Simulation summary

Compound, System, Functional, Remark, Diagonal component of the surface stress tensor along the 7.29 Å cell edge (tension positive) [N/m], Surface stress component perpendicular to the 7.29 Å axis (positive in tension) [N/m], Absolute in-plane shear surface stress parallel to the 7.29 Å cell edge [N/m]
a free-standing (111) film of 3 cation layers cut from monoclinic (P21/c) Hf0.5Zr0.5O2, "Hf and Zr in alternate planes, bare", r2SCAN+rVV10, not checked against measurements, 4.63, 2.07, 1.31